DFT results

Cd3S2Te [Cm, no. 8] (Cm-ordered) was studied in optB88-vdW (remark: doubtful: it includes the strain energy of another functional's geometry), where its energy relative to the Imm2 order equals 0.007 meV/atom.